First-principles data

According to HSE06-D3//r²SCAN+rVV10, atomic Cl adsorbed on GaN(0001), with NH2 on three in four of the top Ga atoms and NH3 on the rest (coverage 0.95 per nm²) (remark: not checked against measurements; the slab has an unscreened polarization field) has an E_ads (negative for stable adsorption) of -1.19 eV and an adsorption energy per half Cl2 molecule consumed, free Cl2 as reference of 0.12 eV.
According to r²SCAN+rVV10, originally adsorbate-free amorphous Al2O3 following oxygen-to-chlorine exchange (7.2 O removed per nm², 2 Cl added per O removed) (surface area of 1.11 nm² per cell) (remark: a rebuilt layer, which a real surface needn't reach; from a provisional projection; one patch of a glass that a learned potential made) has a baseline mean ICOHP per surviving Al–O back bond, prior to modification, surface Al that goes on to bond 2 added Cl of -5.52 eV and a mean ICOHP per intact Al–O back bond in the modified surface, surface Al carrying 2 added Cl of -5.58 eV.
At the HSE06 on r²SCAN geometries level, an O atom (bonded to 1 In, 1 Ga and 2 Zn at 1.85 to 2.44 Å) in InGaZnO4 (amorphous) (defect-free quenched configuration #3) (remark: such values missed their lab check; a learned potential made the glass) shows a ¹⁷O quadrupole coupling constant (C_Q) of 3.67 MHz.
At the HSE06-D3(BJ)//r²SCAN+rVV10 level, the InF3 (01-12) surface (surface area of 1.17 nm² per cell) shows a valence band maximum of the slab relative to vacuum of -10.73 eV and an absolute conduction band edge energy of the slab (vacuum scale) of -4.55 eV.
According to r²SCAN + a Boltzmann size-effect model, 211 MAX phase Ta2AlC ((0001) single crystal, transport along [11-20], fully diffuse surface scattering (p = 0)) (remark: not checked against measurements; its bulk resistivity comes from a calculation that missed its lab check) has a thin-film resistivity at 295 K and 5 nm thickness of 13.9 μΩ-cm, a thin-film resistivity at 295 K and 10 nm thickness of 11.8 μΩ-cm and a thin-film resistivity at 295 K and 20 nm thickness of 10.7 μΩ-cm.
At the LAK on r²SCAN geometries level, a Ga atom (neighbours O at 1.84, 1.86, 1.88 and 2.19 Å; H at 2.05 Å; nearest metal Ga at 2.88 Å; 1.93 Å from the defect) at an O vacancy holding one H (charge 0; as H on metal; the missing O was bonded to 2 In and 2 Ga; nearest metals Ga at 1.9 Å, Ga at 2.1 Å, In at 2.2 Å, In at 2.6 Å and Ga at 3.4 Å) in amorphous In-Ga-O with In:Ga = 2:1 (remark: not checked against measurements; a learned potential made the glass; it may ionize in a larger cell; the isotropic part lacks core polarization; this form is never the stable one in HSE06) shows an A_iso(⁶⁹Ga) of 323 MHz, a principal value of A(⁶⁹Ga) with the smallest magnitude of 302 MHz, a gallium-69 principal hyperfine parameter A of intermediate magnitude of 304 MHz and a ⁶⁹Ga hyperfine coupling Azz (largest-magnitude principal value) of 364 MHz.
At the r²SCAN+rVV10 level, the reaction [C5H13O2Si]* + Ru(tmm)(CO)3 → [C5H13O2Si]Ru(tmm)(CO)2* + CO (Ru(tmm)(CO)3 = tricarbonyl(trimethylenemethane)ruthenium) at a full inhibitor layer of trimethoxy(propyl)silane (bound by Si(nPr)(OMe)3 + H* → SiC5H13O2* + CH4O; 2.3 per nm²), less one molecule per cell, on hydroxylated (-111) surface of monoclinic ZrO2, with 4.5 bridging OH groups per nm² (A = 1.33 nm² per cell) (remark: not checked against measurements; from a constrained structure, not a true saddle) shows a transition-state energy relative to the separated reactants of 2.50 eV and a reaction barrier from the adsorbed state of 3.60 eV.
At the DFT-r2SCAN level, Bi segregant at the O-terminated Cu(111)/SiO2(0001) coincidence interface (SiO2 as α-quartz) (substitution at the most open Cu site, coverage one solute per 0.66 nm², 4 and 1 surface cells matched, relative rotation 0°, SiO2 strained 2.8% and 2.8%) (remark: not checked against measurements; an idealized interface, with no sites tried inside the SiO2; the solute relaxes over 1 Å off that site) shows an energy change on moving the solute from a substitutional site in bulk Cu to the segregation site of -1.08 eV.
According to RPBE//r²SCAN+rVV10, the reaction Si2H6(g) → Si2H5* + H* (dissociative adsorption) at the two atoms of one dimer (bare Ge and bare Ge) on clean 2×1 surface of pseudomorphic Si0.75Ge0.25(001) with the Si in-plane lattice parameter (in-plane strain −1.0%) (A = 2.36 nm² per surface cell) (remark: r2SCAN+rVV10 missed its lab check on barriers; one random arrangement of the alloy) has an energy barrier measured from the adsorbed state of 0.72 eV, a transition-state energy relative to the separated reactants of 0.83 eV, an energy barrier of the reverse step of 1.63 eV and an overall barrier height, largest energy difference between any state and a later, higher one of 0.83 eV.
According to DFT-PBEsol, the band of the antisymmetric C-H stretch of CH3 bonded to N (the lower in wavenumber of 2 such; 2 modes per cell) at the reacting site after the step N-H* + Hf(NEtMe)4 → N-Hf(NEtMe)3* + HNEtMe on β-Si3N4(0001) with 6.0 NH2/nm² and 6.0 NH/nm² (in-plane cell area of 1.5 nm²) (remark: not checked against measurements; the product may have lower forms) has an out-of-plane IR intensity per cell of 25 km/mol.
According to optB88-vdW//r²SCAN+rVV10, an inhibitor layer of octylphosphonic acid (bound by OctPO3H2 → PC8H18O3* + ½ H2) on clean Mo(110) (A = 1.54 nm² per cell) (remark: r2SCAN+rVV10 missed its lab check on layers' densities and losses) has a ΔE per molecule added, θ = 0 → 0.7 nm⁻² of -3.41 eV, a ΔE per molecule added, θ = 0.7 → 1.3 nm⁻² of -3.49 eV, a ΔE per molecule added, θ = 1.3 → 2 nm⁻² of -3.23 eV, a ΔE per molecule added, θ = 2 → 2.6 nm⁻² of -3.29 eV, a ΔE per molecule added, θ = 2.6 → 3.3 nm⁻² of -3.68 eV and a ΔE per molecule added, θ = 3.3 → 3.9 nm⁻² of -4.12 eV.
At the transition-state theory on HSE06-D3(BJ)//r²SCAN+rVV10 level, the reaction [C6H5S]* + HfCp(NMe2)3 → NMe2* + [C6H5S]Hf(C5H5)(NMe2)2 (HfCp(NMe2)3 = (cyclopentadienyl)tris(dimethylamido)hafnium) at a full inhibitor layer of benzenethiol (bound by PhSH + OH* → C6H5S* + H2O; 4.2 per nm²), less one molecule per cell, on amorphous HfO2 surface with an OH density of 6.7 nm⁻² (A = 1.19 nm², P = 10 Pa) (remark: not checked against measurements; from a constrained structure, not a true saddle; one patch of a glass that a learned potential made; with estimated vibrations) shows a log10 k_fwd (k_fwd in s⁻¹, adsorbed reactant) at 250 °C of -7.9.
According to harmonic transition-state theory on RPBE//rev-vdW-DF2, surface decomposition of SiCl2F2* to SiCl2F* + F* on the Si termination of NbSi2(10-12) has a log10 of the site-normalized backward rate constant in s⁻¹ at unit coverages, 300 °C of 3.5 and a log10 of the reaction probability per gas-surface collision at 300 °C of -15.1.
According to DFT-HSE06, polar o-ZrO2 co-doped on the cation sublattice with Lu (3.12%) and Ta (3.12%) (fully relaxed Zr30LuTaO64 supercell, one special quasi-random structure) (remark: not checked against measurements) has an a of 5.270 Å, a lattice constant b of 5.058 Å and a cell length c of 5.085 Å.
According to transition-state theory on r²SCAN+rVV10, the reaction Si-N + NH3 → Si-NH2 + H-N of one molecule with one Si-N bond in hydrogenated silicon-rich silicon nitride (SRN, a-SiN:H, H atomic fraction 13%) represented by Si52N56H16 (at one 1.83 Å bond picked for a low product, with the attacked Si bonded to 3 N and 1 Si, and the leaving N to 3 Si at angles of 114° and 125° to the bond) (remark: not checked against measurements; the glass is a bond-switching model; no tunnelling or back reaction) has a decadic logarithm of the kinetic prefactor in s⁻¹ with the zero-point vibrational term at 25 °C of 14.2, a log10 of the reaction rate constant k in s⁻¹ at 400 °C, starting from the molecular precursor state beside the bond of 4.3, a lg r at 400 °C (reaction frequency r per bond in s⁻¹, gas uptake equilibrated at 1 bar) of -0.8, a decadic logarithm of the kinetic prefactor in s⁻¹ with the zero-point vibrational term at 400 °C of 13.4, a log10 of the reaction rate constant k in s⁻¹ at 900 °C, starting from the molecular precursor state beside the bond of 7.9 and a lg r at 900 °C (reaction frequency r per bond in s⁻¹, gas uptake equilibrated at 1 bar) of 1.5.
According to r²SCAN with HSE06 band edges, the point defect Au_{Zr} in ordered Hf0.5Zr0.5O2 in Cmmm has a highest stable charge state of 1 e and a lower end of the stable charge-state range of -3 e.
At the harmonic transition-state theory on rev-vdW-DF2 level, surface decomposition of Al(CH3)3Br* to Al(CH3)3* + Br* on the Al termination of Al3Ti(110) (remark: this method missed its lab check on barriers; only an estimate, as no saddle converged) shows a log₁₀ of the forward rate constant kf (s⁻¹) at 200 °C of 11.3, a log₁₀ of the forward rate constant kf (s⁻¹) at 300 °C of 11.7, a log₁₀ of the forward rate constant kf (s⁻¹) at 400 °C of 12.0 and a log10 of the site-normalized backward rate constant in s⁻¹ at unit coverages, 300 °C of 9.9.
At the r²SCAN ΔSCF on r²SCAN+rVV10 geometries level, a C atom (in C5HF6O2; bonded to O and 2 C; one of 2 alike) of reacted hexafluoroacetylacetone (enol) (split into C5HF6O2 (on Ti) and H (on O)) on bare anatase TiO2(101) (coverage 0.86 per nm²) (remark: not checked against measurements; other products may be lower; less sure, as electrons probably drifted into a level that the hole pulls down) shows a relative C 1s binding energy (zero at C bonded to O and 2 C in Hhfac vapour, 1.31, 1.36 and 1.52 Å from the neighbouring heavy atoms) of -1.42 eV and a final-state (screening) part of the C 1s shift (relative to C bonded to O and 2 C in gaseous Hhfac, 1.31, 1.36 and 1.52 Å from its heavy neighbours) of -1.47 eV.
At the DFT-PBEsol level, the Si vacancy on the Ca-terminated (010) surface of CrB-type CaSi (bulk-terminated, minimum-surface-energy termination) (remark: not checked against measurements; uses lower magnetic states in which it wasn't relaxed) shows an effective formation energy (stoichiometric bulk reference, 300 °C) of 1.38 eV.
According to r²SCAN with spin–orbit coupling, L12 Ag3In (r²SCAN geometry) has a Fermi velocity averaged over the Fermi surface of 13.6 ×10⁵ m/s.
According to DFT-PBEsol, polar orthorhombic HfO2 (Pca2₁) with N on 6.25% of anion sites, charge-compensated by vacancies on 3.12% of O sites (Hf32O58N4 cell relaxed to zero stress, P reversal in 32 f.u., lowest-energy path obtained with no constraints imposed) (remark: not checked against measurements) has an energy barrier for polarization reversal of 29.1 meV per formula unit.
According to HSE06 (partly with r²SCAN force constants) + T-matrix and Boltzmann transport, the point defect Li_{Si} in 4H-silicon carbide (4H structure, k site of the Si sublattice, defect charge -3, 1e20 defects per cm³, phonon-carrier scattering excluded) (remark: the same calculation in r2SCAN missed its lab check on dopants that give free carriers) has an average phonon-defect scattering rate at 2 THz due to the mass difference only of 0.039 ns⁻¹, an average phonon-defect scattering rate at 3 THz due to the mass difference only of 0.19 ns⁻¹, an average phonon-defect scattering rate at 4 THz due to the mass difference only of 0.58 ns⁻¹, an average phonon-defect scattering rate at 6 THz due to the mass difference only of 2.7 ns⁻¹, an average phonon-defect scattering rate at 8 THz due to the mass difference only of 10 ns⁻¹ and an average phonon-defect scattering rate at 12 THz due to the mass difference only of 64 ns⁻¹.
According to DFT-r2SCAN, P_Rh at the Σ3 (112)[1-10] STGB in CsCl-type RhAl (A = 0.87 nm² per solute) (remark: not checked against measurements) has a segregation energy at the most stable site, relative to a substitutional site in bulk RhAl (negative = favorable segregation) of -1.34 eV.
At the transition-state theory on HSE06-D3(BJ)//r²SCAN+rVV10 level, trimethylgallium adsorbed on amorphous SiO2 surface with an OH density of 4.1 nm⁻² (A = 1.45 nm² per cell) (remark: not checked against measurements; one patch of a glass that a learned potential made; the slab has a lower form) shows an Arrhenius Ea for molecular desorption at 250 °C of 0.61 eV, a lg(k_des/s⁻¹), molecular desorption, T = 150 °C of 10.6, a lg(k_des/s⁻¹), molecular desorption, T = 250 °C of 12.0 and a lg(k_des/s⁻¹), molecular desorption, T = 350 °C of 12.9.